Simulation summary

Q: What does r2SCAN+rVV10 give for a surface O atom (bonded to Hf, and to Hf of the adsorbate; 0.6 Å above the adsorbate-free surface's top heavy atom) beside the adsorbed product of the step Hf(NMe2)3* → Hf(NMe2)2* + NMe2* (earlier: Hf(NMe2)4 dissociates at its bond to NMe2) on bare monoclinic-phase HfO2 (-111) substrate (at a coverage of 0.76/nm²) (remark: the product may have lower forms)?
A: The bond length O-Hf is 2.07 Å and the bond length O-Hf (to the adsorbate) is 1.92 Å.